First-principles data

GGA-PBEsol gives Pca2_1 Hf0.5Zr0.5O2:(La,Ti) with 6.25% La and 3.12% Ti on the cation sublattice and 1.56% charge-compensating V_O on the O sublattice (zero pressure, one Zr15Hf14La2TiO63 SQS) (remark: not checked against measurements) a mean optical dielectric constant of 5.37.
CCSD(T)//ωB97X-D3(BJ) predicts that the gas-phase dissociation TiMeCl3 → TiCl3 + CH3 (remark: not checked against measurements; some of this molecule's thresholds have a large triples correction) has a bond dissociation energy (BDE) at 0 K of 2.37 eV.
r2SCAN-D4//ωB97X-D3(BJ) gives the reactant complex of the gas-phase abstraction Cu(acac)2 + CH3 → Cu(CH3C(O)CHC(CH2)O)(acac) + CH4 (triplet; acac: acetylacetonate) (remark: not checked against measurements) a ΔH(298 K) relative to separated reactants of -22.9 kJ/mol.
RPBE on r2SCAN+rVV10 geometries predicts that one Re atom on free-standing monolayer graphene with a V2 defect singly H-terminated at all 4 rim sites (remark: the same calculation in r2SCAN+rVV10 missed its lab check; a lower state that displaces an atom of the sheet isn't counted) has an energy at the most stable site relative to an adatom on the pristine sheet of -2.63 eV.
PBEsol at r2SCAN's lattice predicts that the O(i)-N(C) complex in 4H-SiC (P63mc) (4H polytype, charge +1, Cs symmetry, local vibrational mode: the highest of 2, an asymmetric C-O-Si stretch) has a harmonic wavenumber ν̃ of 1236 1/cm.
PBE0-D3(BJ) on r2SCAN+rVV10 geometries gives the reaction Si-F + HCl → Si-Cl + HF of one molecule with one Si-F bond in fluorosilicate glass (SiOF) with 7% F (modelled as Si36F8O68) (at one 1.58 Å bond picked as typical, with the attacked Si bonded to F at 1.58, O at 1.60, O at 1.60 and O at 1.62 Å, and the leaving F to 1 Si) (remark: not checked against measurements; the glass is a bond-switching model) a ΔE(free molecule + empty glass → pre-reaction complex) of -0.43 eV.
PBE0-D3(BJ)//ωB97X-D3(BJ) predicts that gaseous AlOF (name: fluorooxoaluminium) (remark: not checked against measurements) has a vertical ionisation energy (VIE) of 10.41 eV, an AIE of 10.16 eV, a vertical first electron affinity of 1.20 eV, an electron affinity (adiabatic) of 1.71 eV and an anion VDE of 2.40 eV.
r²SCAN predicts that As on Si's site next to interstitial O in α-quartz SiO2 (P3221) (charge 0, C1 symmetry, atom: the defect's O, with 1 As and 3 O as neighbours) has a largest principal self-force constant with all other atoms frozen of 29.2 eV/Å², a self-force constant along the middle principal axis with the rest of the lattice frozen of 5.05 eV/Å² and an on-site IFC (softest axis, other atoms fixed) of 1.89 eV/Å².
ωB97M-V//ωB97X-D3(BJ) predicts that the gas-phase dissociative ionization e⁻ + SiMe2Et → SiMe2 + C2H5⁺ + 2 e⁻ (remark: not checked against measurements) has a thermodynamic threshold energy at 0 K of 10.38 eV.
rev-vdW-DF2 on r2SCAN+rVV10 geometries gives the reaction In-O + H2O → In-OH + H-O of one molecule with one In-O bond in amorphous InGaZnO4 network (lowest among the bonds of this kind examined) (remark: the same calculation in r2SCAN+rVV10 missed its lab check on reaction energies; a learned potential made the glass; the search is unsure in glasses with a metal; the attacked bond doesn't fully break) an energy of reaction from the separated gas molecule and glass, negative when energetically favored of -0.43 eV.
DD-PBE0 on HSE06 geometries gives the Zn(Si)-B(Si) complex in diamond cubic Si (Fd-3m) (charge 0, spin 1/2, about Cs symmetry, nucleus: Si with 4 Si at 2.35 to 2.36 Å, 3.79 Å from the atom with the most spin, mean of 2 alike) (remark: the ground state is unsure; probably depends on the cell's size; the isotropic part lacks core polarization) an isotropic hyperfine constant a(²⁹Si) of -4.41 MHz and a ²⁹Si anisotropic hyperfine parameter b (with A∥ = a + 2b) of -2.50 MHz.
HSE06 on r2SCAN geometries predicts that MgO (Fm-3m) (pure shear stress on the (111) plane in the [-1-12] direction) (remark: past the first instability in r2SCAN; on a coarse k-mesh that may miss the band edges) has a band-gap energy at the highest point of the r2SCAN stress–strain curve of 5.11 eV.
scalar-relativistic MP2 predicts that the Re–Pb pair (neutral atoms, isolated) (lowest electronic state found, classical scattering, repulsive part of the potential, vs. center-of-mass energy) (remark: not checked against measurements; less sure, as one determinant describes the pair poorly) has a diffusion cross-section Q⁽¹⁾ at E = 100 eV of 6.05 Å² and a diffusion cross-section Q⁽¹⁾ at E = 300 eV of 3.96 Å².
HSE06 on r2SCAN+rVV10 geometries predicts that an m-HfO2 (100) slab in vacuum (P21/c, 6 cation layers) (NH-for-O exchange at a coverage of 2 per 27 Å² on each surface) (remark: not checked against measurements; sensitive to the arrangement of H) has a size of the vacuum-level shift from one face to the other of 0.00 eV and a change in ionization potential relative to the bare film (from the bulk VBM, averaged over both surfaces) of -1.85 eV.
transition-state theory on r2SCAN+rVV10 gives the reaction C=C + HF → C(F)-CH of one molecule with one C=C bond in C96H54 model of a-C:H at 36 at% H (at one 1.34 Å bond picked for a low transition state, with the attacked C bonded to 3 C, and the double bond's other C to 1 H and 2 C at angles of 116° and 128° to the bond) (remark: not checked against measurements; the glass is a bond-switching model; no tunnelling or back reaction) a log₁₀ A (pre-exponential factor A in s⁻¹, with zero-point correction, 900 °C) of 12.8.
r²SCAN gives the point defect H(i) in diamond-cubic Ge (Fd-3m) (at the measured lattice, charge +1, atom: Ge with 1 H at 1.65 Å and 3 Ge at 2.43 Å, 1.7 Å from the defect) a ground-state Bader charge of Ge of 0.20 e and a Bader charge difference Δq of Ge (defective minus pristine crystal) of 0.20 e.
scalar-relativistic MP2 predicts that the B–Se pair (neutral atoms, isolated) (energies in the center-of-mass system, collision at zero impact parameter, lowest state found) (remark: not checked against measurements) has a turning-point distance for a collision energy of 1 eV of 1.320 Å, a turning-point distance for a collision energy of 3 eV of 1.276 Å, a turning-point distance for a collision energy of 10 eV of 1.170 Å, a turning-point distance for a collision energy of 30 eV of 1.004 Å, a turning-point distance for a collision energy of 100 eV of 0.755 Å and a turning-point distance for a collision energy of 300 eV of 0.540 Å.
r2SCAN+rVV10 gives the reaction Cl* + H* → HCl(g) (recombinative desorption) at neighbouring atoms of two dimers in one row (Si-Cl and Si-H) on otherwise H-terminated Si(001)-(2×1) with one As atom as the dimer partner of the first atom (no H on As, 2.36 nm² surface cell) (remark: not checked against measurements) a ΔE_rxn (separated products) of 3.21 eV.
GGA-PBEsol predicts that perovskite SrTiO3 with 2 La for Sr and 2 Al for Ti in 8 formula units (one quasi-random cell, stress-free, space group Cm, pseudocubic axes a ≤ b ≤ c) (remark: the same calculation in r2SCAN+rVV10 missed its lab check; functionals disagree on whether it's polar; the cell is polar, so this may be a frozen ferroelectric's response; omits the quantum motion that keeps real SrTiO3 non-polar) has a soft phonon frequency for polarization along a of 64 1/cm, a soft-mode wavenumber along b of 92 1/cm, a frequency of the c-polarised soft phonon of 92 1/cm, a ratio of the soft-mode dielectric strength to the ionic permittivity along a of 0.85, a Δε_soft/ε_ion along b of 0.36 and a soft-mode fraction of the ionic dielectric constant along c of 0.36.
rev-vdW-DF2 predicts that the reaction (EtCp)* → cyclo[C(CHCH3)CHCHCHCH]* + H* on Al/Ni-terminated NiAl(110) (remark: not checked against measurements) has a reaction energy for separately adsorbed reactants and products of 0.20 eV.
optB88-vdW//rev-vdW-DF2 predicts that the reaction CH2CHCHCH2* → CH2CHCCH2* + H* on Rh(111) (remark: not checked against measurements) has a reaction energy for separately adsorbed reactants and products of 0.06 eV.
ωB97M-V//ωB97X-D3(BJ) predicts that the gas-phase dissociation Si(NMe2)⁺ → Si + NMe2⁺ (remark: not checked against measurements; a ground state's spin is unsure; the ion is taken intact, though it has a lower isomer) has a 0 K dissociation energy of 6.52 eV.
r²SCAN gives a Zn atom (bonded to 4 O; 3.40 Å from the defect) at interstitial H (charge -1; as H on metal; nearest metals Zn at 1.7 Å, In at 2.0 Å, Zn at 2.4 Å, Zn at 3.1 Å and Ga at 3.3 Å) in amorphous mixed oxide of indium, gallium and zinc in the atomic proportions 1:1:4 (remark: not checked against measurements; a learned potential made the glass; usually not the lowest form at this charge; without the cell's charged background, about 0.2 eV higher per unit of positive charge; with the core hole its sign may differ) an initial-state chemical shift of the Zn 1s binding energy from its mean in the defect-free film of -0.07 eV and an initial-state Zn 1s core-level binding energy shift relative to the same atom in the defect-free structure of 0.12 eV.
LAK + Boltzmann transport with a constant mean free path predicts that BaTiSe3 (P63/mmc) (r2SCAN structure) (remark: the same calculation in r2SCAN missed its lab check; without dispersion, so weakly bound layers or chains may lie too far apart; its Fermi surface is small, so slight doping could change this greatly; so anisotropic that a polycrystal's value can lie far from the mean) has a weak-field ordinary Hall coefficient at 295 K with the magnetic field along the a axis of -79.9 ×10⁻¹⁰ m³/C, a low-field ordinary Hall coefficient RH at 295 K for B ∥ c of 121 ×10⁻¹⁰ m³/C and an orientationally averaged weak-field ordinary Hall coefficient at 295 K of -12.9 ×10⁻¹⁰ m³/C.